Simulation summary

## α-CuV2O6 [P-1, #2]
r²SCAN+U+rVV10 results
ρ: 4.51 g/cm^3
E_hull (compound itself excluded from the hull): -18 meV atom⁻¹